GGA-PBEsol gives RbLiH2Br3Cl [No. 1] a shear modulus (Hill average) of 5.43 GPa, a Young's modulus (Hill average) of 14.09 GPa, a highest zone-centre vibration of the computed cell of 1225 cm⁻¹, an energy of mixing from RbLiH2Cl4 and RbLiH2Br4 in the I222 structure of 0.517 meV/atom, a Poisson's ratio (Hill average) of 0.298 and a longitudinal speed of sound in a polycrystal of 2.510 km/s.

rev-vdW-DF2 predicts that a (110)-oriented surface of MgPd5Al4 intermetallic [No. 123] (t_film = 4.3 Å) (remark: doubtful: it includes the strain energy of another functional's geometry) has a surface energy of 1.43 J/m².

r²SCAN predicts that Zr6CuGa2 intermetallic [No. 157] has a lattice constant a of 7.802 Å and a lattice constant c of 3.450 Å.

r²SCAN gives Mn2Sn3O8 (manganese tin oxide) [No. 12] a largest spin moment on one atom of 4.292 μB.